{"formula": "ordered W₀.₅Mo₀.₅S₂", "sg": "P-6m2", "xc": "r2SCAN+D3(BJ)-ATM", "formation energy per atom [eV per atom]": -1.03}